Calculated properties

| crystal | case | method | remark | core-electron binding energy shift ΔCEBE of O 1s from the O mean in the defect-free film [eV] |
|---|---|---|---|---|
| amorphous InGaZnO4 of low density (4.75 g/cm³) | O atom (neighbours Zn at 1.90 Å (which has 4 O), Zn at 1.91 Å (3 O), In at 2.03 Å (6 O); 2.78 Å from the defect) at interstitial H (charge -1; as H on metal; nearest metals Zn at 1.7 Å, In at 1.9 Å, In at 3.4 Å, Zn at 3.5 Å and Ga at 3.5 Å) | r2SCAN ΔSCF | not checked against measurements; a learned potential made the glass; usually not the lowest form at this charge; includes a lasting rearrangement of the glass; without the cell's charged background, about 0.2 eV higher per unit of positive charge | -1.26 |